{"compound": "Cd3(OH)2Cl4", "space_group": "R-3m, rhombohedral", "method": "HSE06+D3", "atomic volume [Å³/atom]": 17.9}
{"compound": "PtMo2O8 (platinum molybdenum oxide)", "space_group": "Pnnm, orthorhombic", "method": "HSEsol", "net spin moment [μ_B/atom]": 0.00}
{"compound": "rutile stannic oxide", "system": "start: HSE06", "method": "G₀W₀@HSE06", "minimum direct G0W0 band gap (HSE06 starting point) [eV]": 3.93, "excess of the smallest direct quasiparticle bandgap over the fundamental one in one-shot GW from HSE06 [eV]": 0.00, "measured": "band gap = 3.5 eV (n-type electrode)"}
{"compound": "MnTi2O5 (manganese titanium oxide)", "space_group": "Cmcm, orthorhombic", "method": "r2SCAN", "ΔEf [eV atom⁻¹]": -3.00}
{"compound": "Ti-Al compound Ti3Al7", "space_group": "P-4m2, tetragonal", "system": "(115) slab", "method": "the study of adsorption in HSE06+D4 (starting from r2SCAN's structures)", "ΔE_H* (HSE06+D4) [eV]": -0.98, "ΔE_N* (HSE06+D4) [eV]": -2.24, "difference in adsorption energies ΔE_ads(H) − ΔE_ads(N) from D4-corrected HSE06 [eV]": 1.26}
{"compound": "AgIn2SbTe2", "space_group": "I-4m2, tetragonal", "method": "HSE06+D3", "net spin moment [μ_B/atom]": 0.00}
{"compound": "Ba3Al4O9", "space_group": "P6322", "system": "Be on Al's site", "method": "r2SCAN, against HSE06's band edges", "dopant acceptor ionization energy EA − EV [eV]": 1.75, "depth of the deepest CTL from the closest band edge [eV]": 1.75}
{"compound": "Lu-Ni-Al compound LuNiAl4", "space_group": "Cmcm, orthorhombic", "method": "r2SCAN", "mass density [g cm⁻³]": 5.73, "energy above the convex hull of competing phases [meV atom⁻¹]": 8, "E_coh [eV atom⁻¹]": 4.44, "N(EF) [per eV per atom]": 0.30}